Computed values

FeV2O6 [C2/m] (at 600 K) was studied in r²SCAN+U, where its κ_L along a equals 2.3 W/(m·K), its κ_L,b equals 4.1 W/(m·K) and its LTC along the c-axis equals 2.1 W/(m·K).